Simulation summary

r²SCAN predicts that a (001)-oriented surface of scheelite-type O4RbRe has an ionization potential of 7.8 eV.
r²SCAN gives a (11-20)-oriented surface of ordered Mg0.2Cd0.8Se (P3m1, No. 156) an ionization potential of 6.1 eV.
r²SCAN+rVV10 gives a (101)-oriented surface of CrS3Sm (Pnma, No. 62) (remark: 4f levels left out) an ionization potential of 5.9 eV.
r²SCAN predicts that a (11-20)-oriented surface of ordered Mg0.2Zn0.8Te (P3m1, No. 156) has an ionization potential of 5.6 eV.